DFT results

compound  case  theory  remark  BE(Hf 4f7/2) relative to E_vac of the surface prior to adsorption (single-line experimental calibration) [eV]
F-terminated amorphous HfO2 (6.7 F nm⁻²)  surface Hf atom (bonded to 7 O, and to O of the adsorbate; 4.6 Å below the adsorbate-free surface's top heavy atom) beside reacted HCOOH (split into CHO2 (on Hf) and H (on O)), 0.84 nm⁻² coverage  HSE06 ΔSCF on r2SCAN+rVV10 geometries  its lab check passed, but had no case like this; one small patch, and a learned potential made the glass; the surface is metastable, as it has a lower form; its calibration, in a metal, may not carry over; other products may be lower; less sure for a transition metal in a compound  21.70